Simulation summary

Task: estimate the r2SCAN+rVV10 result for a Cl atom (bonded to 3 Co of the surface) of reacted MoCl5 (split into Cl4Mo (on Co) and Cl (on Co)) on clean Co(0001) (areal coverage of 1.19 per square nanometer) (remark: other products may be lower).
Answer: shortest Cl–Co bond length to the surface 2.28 Å, longest Cl–Co bond length to the surface 2.40 Å and height h above the top non-H atom of the adsorbate-free slab 1.9 Å